Computed values

## Ir(111), with a quarter layer of O in fcc hollows (2×2), surface Ir atom (bonded to O and 9 Ir, and to I of the adsorbate; 1.1 Å below the adsorbate-free surface's top heavy atom; one of 3 alike) beside intact adsorbed HfI4, coverage 0.98 per nm²
RPBE ΔSCF on r2SCAN+rVV10 geometries results
remark: its lab check passed, but had no case like this; partly dissociated, with a bond stretched by over 18%; at best metastable, as a reacted form is lower; a bond of the surface opens
Ir 4f7/2 core-electron binding energy (CEBE) from EF on a scale anchored to one measured line: 60.69 eV
Ir 4f7/2 relative binding energy (substrate line set to zero): -0.12 eV